First-principles data

Cd3 Pb1 S1 Se2 Te1 [Cm, No. 8]
functional: GGA-PBEsol
Voigt–Reuss–Hill shear modulus: 10.98 GPa
VRH-averaged elastic modulus E: 29.25 GPa
Hill-averaged Poisson ratio: 0.332
polycrystalline longitudinal sound velocity: 2.680 km s⁻¹
transverse wave speed c<sub>T</sub> in a polycrystalline solid: 1.344 km s⁻¹

Gd1 Lu1 O4 [Cm, No. 8]
functional: r²SCAN
net magnetization: 1.17 Bohr magnetons per atom

Ba2 Mg1 O3 [Immm, No. 71]
functional: WC
calculated smallest direct gap: 1.940 eV

MnFeAuAl3 [I4/mmm]
functional: GGA-PBEsol
min. optical phonon freq. at Γ (imag. as negative): 31.23 cm-1

BeHgMgTe3 [Imm2]
functional: r²SCAN
cell volume per atom: 30.3 Å3/atom

Ba4 Ca4 Ga1 Sn3 [P1, No. 1]
functional: PET-OMAD-S (machine-learned potential)
bulk modulus K: 21 GPa

Mo3 V5 [P4/mmm, No. 123]
functional: r2SCAN+SOC
cell volume per atom: 14.0 Å3/atom

TiTe<sub>3</sub> (titanium tritelluride) [P2<sub>1</sub>/m, No. 11]
functional: r2SCAN+D3(BJ)
cell volume per atom: 27.1 Å3/atom

Ag1 Cu1 [P6<sub>3</sub>/mmc, No. 194]
functional: GGA-PBEsol
average DOS within approximately ±0.2 eV of the Fermi level: 0.268 states/eV per atom
avg. Fermi velocity v<sub>F</sub>: 7.939 10⁵ m/s
direction-averaged ω<sub>p</sub>: 6.207 eV
in-plane Drude plasma frequency: 5.892 eV
intraband plasma energy for polarisation parallel to the c axis: 6.793 eV
direction-averaged ρλ: 12.50 10⁻¹⁶ Ω m²

MgCd3 [Pm-3m], on the lattice of MgIn3
functional: LDA
calculated band gap: 0.00 eV
expt.: unstrained MgCd3 (DO_19, P63/mmc): band gap = 0 eV (a metal, no gap)

As1 Fe3 Ni3 Sb2 [P-6, No. 174]
functional: GGA-PBEsol
remark: not the ground state; doubtful: the cell and its end members may not have kept one structure
alloy formation enthalpy from the P-62m parent compounds FeNiAs and FeNiSb: -4.061 meV/atom

Li2BaSrP2 [Imm2]
functional: PET-OMAD-S (machine-learned potential)
bulk modulus K: 41 GPa

Cd1 Mg1 O3 Zn1 [P3m1, No. 156]
functional: HSE
calculated band gap: 2.00 eV

La1 Pt1 Rh1 Y1 [Amm2, No. 38]
functional: AM05
cell volume per atom: 22.2 Å3/atom

Pd1 Pt1 S4 [P2<sub>1</sub>/c, No. 14]
functional: r2SCAN+rVV10
cell volume per atom: 19.6 Å3/atom

Ru1 V2 [P-3m1, No. 164]
functional: GGA-PBEsol
remark: without LO-TO splitting
highest-frequency Γ mode without LO–TO splitting: 289 cm-1

ordered Mg<sub>0.75</sub>Zn<sub>0.25</sub>O [P-6m2, No. 187], under 6 GPa pressure
functional: rigid-ion Morse (force field)
cell volume per atom: 10.7 Å3/atom

ordered ScIn<sub>0.5</sub>Al<sub>1.5</sub>Sb<sub>3</sub> [Pm, No. 6]
functional: mTASK
average DOS within approximately ±0.4 eV of the Fermi level: 0.275 states/eV per atom

Ag1 I6 La1 Na2 [R3, No. 146]
functional: GGA-PBEsol
remark: doubtful
hole eff. mass (directional harmonic avg.): 1.765 m_e

BiTeF [P63mc]
functional: SCAN+rVV10
cell volume per atom: 26.6 Å3/atom

ordered In<sub>0.25</sub>Ga<sub>0.75</sub>P<sub>0.75</sub>Sb<sub>0.25</sub> [P3m1, No. 156]
functional: SevenNet-0 (machine-learned potential)
formation energy per atom: -0.26 eV atom⁻¹

Ag1 Ba1 Bi1 Sr1 [F-43m, No. 216], +4.5% biaxial strain parallel to (111), zero out-of-plane strain
functional: GGA-PBEsol
remark: doubtful: the gap is so narrow that the bands may be crossed or inverted
calculated band gap: 0.05 eV

Al1 B1 N2 [Pmn2<sub>1</sub>, No. 31], under 8 GPa pressure
functional: DD-RSH-CAM
calculated band gap: 6.52 eV

ordered Cs<sub>0.5</sub>K<sub>0.5</sub>CdAs<sub>0.25</sub>P<sub>0.75</sub> [Cm, No. 8], under 1 GPa pressure
functional: CHGNet 0.3.0 (machine-learned potential)
remark: without LO-TO splitting
highest-frequency Γ mode without LO–TO splitting: 223 cm-1